amorphous InGaZnO4 cooled from the melt at 270 K/ps, In atom (bonded to 6 O at 2.14 to 2.37 Å), sample 4, generated by quenching, no defect introduced by r2SCAN with semicore states (remark: such values missed their lab check, which had only other elements; a learned potential made the glass) → quadrupole coupling C_Q of ¹¹⁵In 262 MHz
amorphous In2O3, In atom (bonded to 4 O; to 5 O without the defect; 3.34 Å from the defect) at an O vacancy (charge +2; the missing O was bonded to 3 In; nearest metals In at 2.1 Å, In at 2.5 Å, In at 3.3 Å, In at 3.4 Å and In at 3.5 Å) by HSE06 on r2SCAN geometries (remark: such values missed their lab check, which had only other elements; a learned potential made the glass; includes a lasting rearrangement of the glass) → quadrupole coupling C_Q of ¹¹⁵In 214 MHz
amorphous In-Ga-Zn oxide (In:Ga:Zn = 2:1:3), In atom (bonded to 5 O at 2.05 to 2.22 Å), defect-free, quenched sample 2 by LAK on r2SCAN geometries (remark: such values missed their lab check, which had only other elements; a learned potential made the glass) → quadrupole coupling C_Q of ¹¹⁵In -309 MHz
a-InGaZnO (In:Ga:Zn = 2:1:1), In atom (bonded to 5 O at 2.08 to 2.18 Å), sample 5, generated by quenching, no defect introduced by r2SCAN with semicore states (remark: such values missed their lab check, which had only other elements; a learned potential made the glass) → quadrupole coupling C_Q of ¹¹⁵In 201 MHz
a-InGaZnO (In:Ga:Zn = 4:1:1), In atom (bonded to 5 O at 2.04 to 2.16 Å), sample 1, generated by quenching, no defect introduced by r2SCAN meta-GGA (remark: such values missed their lab check, which had only other elements; a learned potential made the glass) → quadrupole coupling C_Q of ¹¹⁵In 158 MHz, field-gradient asymmetry η 0.74
a-InGaZnO (In:Ga:Zn = 5:1:6), In atom (bonded to 4 O and 1 H; to 4 O without the defect; 2.03 Å from the defect) at an O vacancy holding one H (charge -1; as H on metal; the missing O was bonded to 2 In and 2 Zn; nearest metals Zn at 1.9 Å, In at 2.1 Å, In at 2.1 Å, Zn at 2.5 Å and In at 3.2 Å) by r2SCAN meta-GGA (remark: such values missed their lab check, which had only other elements; a learned potential made the glass; it may ionize in a larger cell; metals trap two of the electrons, and in HSE06 such forms are almost never as stable as charge +1) → quadrupole coupling C_Q of ¹¹⁵In 219 MHz, field-gradient asymmetry η 0.27
amorphous In-Zn oxide (In:Zn = 5:1), In atom (bonded to 5 O; to 6 O without the defect; 2.85 Å from the defect) at an O vacancy holding one H (charge +1; as H on metal; the missing O was bonded to 4 In and 1 Zn; nearest metals Zn at 1.9 Å, In at 2.4 Å, In at 2.6 Å, In at 2.8 Å and In at 2.8 Å) by r2SCAN meta-GGA (remark: such values missed their lab check, which had only other elements; a learned potential made the glass) → quadrupole coupling C_Q of ¹¹⁵In 217 MHz, field-gradient asymmetry η 0.66
a-InGaZnO (In:Ga:Zn = 1:2:1), In atom (bonded to 6 O at 2.09 to 2.48 Å), sample 4, generated by quenching, no defect introduced by HSE06 on r2SCAN geometries (remark: such values missed their lab check, which had only other elements; a learned potential made the glass) → quadrupole coupling C_Q of ¹¹⁵In 167 MHz
amorphous In-Ga-Zn oxide (In:Ga:Zn = 3:1:2), In atom (bonded to 5 O and 1 H; to 6 O without the defect; 2.29 Å from the defect) at an O vacancy holding one H (charge +1; as H on metal; the missing O was bonded to 2 In and 1 Ga; nearest metals In at 2.0 Å, In at 2.4 Å, Ga at 2.4 Å, Ga at 3.2 Å and Zn at 3.5 Å) by r2SCAN meta-GGA (remark: such values missed their lab check, which had only other elements; a learned potential made the glass) → quadrupole coupling C_Q of ¹¹⁵In -234 MHz, field-gradient asymmetry η 0.60
a-InGaZnO (In:Ga:Zn = 2:2:1), In atom (bonded to 5 O at 2.10 to 2.29 Å), sample 8, generated by quenching, no defect introduced by r2SCAN with semicore states (remark: such values missed their lab check, which had only other elements; a learned potential made the glass) → quadrupole coupling C_Q of ¹¹⁵In -218 MHz
indium zinc oxide (amorphous, 1 In per 3 Zn), In atom (bonded to 6 O; 2.21 Å from the defect) at an O vacancy (charge +2; the missing O was bonded to 4 In; nearest metals In at 2.2 Å, In at 2.5 Å, In at 2.6 Å, In at 2.6 Å and Zn at 2.9 Å) by LAK on r2SCAN geometries (remark: such values missed their lab check, which had only other elements; a learned potential made the glass) → quadrupole coupling C_Q of ¹¹⁵In 316 MHz
indium gallium oxide (amorphous, 3 In per 1 Ga), In atom (bonded to 6 O; 3.95 Å from the defect) at an O vacancy (charge +2; the missing O was bonded to 3 In; nearest metals In at 2.3 Å, In at 2.4 Å, In at 2.5 Å, In at 2.8 Å and Ga at 3.7 Å) by LAK on r2SCAN geometries (remark: such values missed their lab check, which had only other elements; a learned potential made the glass; the sign means little, as η is near 1) → quadrupole coupling C_Q of ¹¹⁵In -104 MHz
a-InGaZnO (In:Ga:Zn = 1:3:2), In atom (neighbours O at 2.05, 2.09, 2.10 and 2.16 Å; nearest metal Ga at 3.17 Å; 2.1 Å from the defect) at an O vacancy (charge +2; the missing O was bonded to 2 In, 1 Ga and 1 Zn; nearest metals In at 2.1 Å, Ga at 2.2 Å, Zn at 2.5 Å, Zn at 3.6 Å and In at 3.6 Å) by HSE06 on r2SCAN geometries (remark: such values missed their lab check, which had only other elements; a learned potential made the glass) → quadrupole coupling C_Q of ¹¹⁵In -185 MHz, field-gradient asymmetry η 0.65
amorphous In-Ga-Zn oxide (In:Ga:Zn = 2:3:1), In atom (bonded to 6 O; 3.02 Å from the defect) at interstitial H (charge -1; as H on metal; nearest metals Ga at 1.6 Å, Zn at 1.7 Å, Ga at 2.5 Å, Ga at 3.0 Å and In at 3.0 Å) by LAK on r2SCAN geometries (remark: such values missed their lab check, which had only other elements; a learned potential made the glass; usually not the lowest form at this charge; includes a lasting rearrangement of the glass) → quadrupole coupling C_Q of ¹¹⁵In -151 MHz
amorphous In-Ga-Zn oxide (In:Ga:Zn = 2:1:2), In atom (bonded to 5 O at 2.06 to 2.28 Å), defect-free, quenched sample 4 by HSE06 on r2SCAN geometries (remark: such values missed their lab check, which had only other elements; a learned potential made the glass) → quadrupole coupling C_Q of ¹¹⁵In 255 MHz
amorphous In-Ga-Zn oxide (In:Ga:Zn = 3:2:1), In atom (bonded to 6 O; to 5 O without the defect; 3.11 Å from the defect) at interstitial H (charge -1; as a hydroxyl; nearest metals Zn at 2.5 Å, Ga at 2.5 Å, In at 2.7 Å, In at 2.8 Å and Ga at 3.0 Å) by HSE06 on r2SCAN geometries (remark: such values missed their lab check, which had only other elements; a learned potential made the glass; metals trap two of the electrons, and in HSE06 such forms are almost never as stable as charge +1) → quadrupole coupling C_Q of ¹¹⁵In -277 MHz
a-InGaZnO (In:Ga:Zn = 5:1:3), In atom (bonded to 6 O at 2.12 to 2.38 Å), sample 3, generated by quenching, no defect introduced by HSE06 on r2SCAN geometries (remark: such values missed their lab check, which had only other elements; a learned potential made the glass) → quadrupole coupling C_Q of ¹¹⁵In -183 MHz
a-InGaZnO (In:Ga:Zn = 4:2:3), In atom (bonded to 6 O; 3.93 Å from the defect) at an O vacancy (charge +2; the missing O was bonded to 2 In, 1 Ga and 1 Zn; nearest metals Zn at 2.0 Å, In at 2.2 Å, Ga at 2.3 Å, In at 2.6 Å and Zn at 3.1 Å) by LAK on r2SCAN geometries (remark: such values missed their lab check, which had only other elements; a learned potential made the glass) → quadrupole coupling C_Q of ¹¹⁵In -178 MHz
amorphous In-Ga-Zn oxide (In:Ga:Zn = 1:3:6), In atom (neighbours O at 2.01, 2.12, 2.17, 2.40 and 2.51 Å; nearest metal Zn at 3.13 Å; 2.28 Å from the defect) at an O vacancy (charge +2; the missing O was bonded to 1 In and 2 Zn; nearest metals In at 2.3 Å, Zn at 2.6 Å, Zn at 2.9 Å, Zn at 2.9 Å and Zn at 3.1 Å) by HSE06 on r2SCAN geometries (remark: such values missed their lab check, which had only other elements; a learned potential made the glass; the sign means little, as η is near 1) → quadrupole coupling C_Q of ¹¹⁵In 303 MHz, field-gradient asymmetry η 0.89
indium gallium oxide (amorphous, 2 In per 1 Ga), In atom (bonded to 6 O at 2.10 to 2.39 Å), sample 1, generated by quenching, no defect introduced by HSE06 on r2SCAN geometries (remark: such values missed their lab check, which had only other elements; a learned potential made the glass) → quadrupole coupling C_Q of ¹¹⁵In -153 MHz
indium zinc oxide (amorphous, 1 In per 1 Zn), In atom (bonded to 6 O at 2.09 to 2.35 Å), sample 1, generated by quenching, no defect introduced by LAK on r2SCAN geometries (remark: such values missed their lab check, which had only other elements; a learned potential made the glass) → quadrupole coupling C_Q of ¹¹⁵In -140 MHz
a-InGaZnO (In:Ga:Zn = 3:1:1), In atom (with a share of the trapped electrons; neighbours O at 2.15, 2.21, 2.27 and 2.28 Å; nearest metal In at 2.80 Å; 1.74 Å from the defect) at an O vacancy (charge 0; the missing O was bonded to 3 In; nearest metals In at 1.7 Å, In at 2.0 Å, In at 2.6 Å, Zn at 3.3 Å and In at 3.6 Å) by r2SCAN meta-GGA (remark: such values missed their lab check, which had only other elements; a learned potential made the glass) → quadrupole coupling C_Q of ¹¹⁵In -179 MHz, field-gradient asymmetry η 0.46
a-InGaZnO (In:Ga:Zn = 10:1:1), In atom (bonded to 5 O; 3.89 Å from the defect) at an O vacancy (charge +2; the missing O was bonded to 3 In and 1 Zn; nearest metals Zn at 2.1 Å, In at 2.2 Å, In at 2.3 Å, In at 2.3 Å and Ga at 3.4 Å) by LAK on r2SCAN geometries (remark: such values missed their lab check, which had only other elements; a learned potential made the glass) → quadrupole coupling C_Q of ¹¹⁵In -312 MHz